Q: What does DFT-r2SCAN give for AgPtMg₆ in R3̄m?
A: The resistivity times mean free path along worst axis is 12.3 ×10⁻¹⁶ Ω m².

Task: estimate the DFT-r2SCAN result for ZnPtPd in Cmcm.
Answer: resistivity times mean free path along worst axis 9.95 ×10⁻¹⁶ Ω m²